Computed values

Crystal  Symmetry  Theory  Result
AgIBr  P-1  r2SCAN+rVV10  elastic constant C44 11.3 GPa; elastic constant C55 4.0 GPa; elastic constant C66 6.8 GPa; elastic constant C14 -2.1 GPa; elastic constant C15 -4.2 GPa; elastic constant C16 -1.9 GPa
CaRh4Ga8  I4/mmm  DFT-r2SCAN  shear elastic modulus 65.7 GPa; E 170 GPa; negative ratio of transverse to axial strain 0.29; ρ 8.19 g/cm3; B 135 GPa; universal anisotropy factor A_U 0.17
BaMgS2  P4/nmm  r2SCAN+rVV10 shifted to the HSE06 gap  refractive index perpendicular to the c axis at 589 nm 2.21; refractive index along the c axis at 589 nm 2.24
La2Mg3Ru2  C2/m  DFT-r2SCAN  smallest ruthenium–ruthenium separation d_min 2.40 angstrom; shortest Mg–Ru bond length 2.75 angstrom; shortest La–Ru bond length 3.04 angstrom